According to DFT (r2SCAN), K2ZrWN4 in I-4 has a net magnetic moment of 0.0 μB per atom.
At the DFT (r2SCAN) level, Na2AlBO4 in Pc, #7 shows a net magnetic moment of 0.0 μB per atom.
At the DFT (r2SCAN) level, CrB-type niobium monoboride in Cmcm, #63 shows a net magnetic moment of 0.0 μB per atom.
At the rev-vdW-DF2 level, strontium molybdenum chloride (SrMoCl4) in P4/mmm, #123 shows a net magnetic moment of 0.0 μB per atom.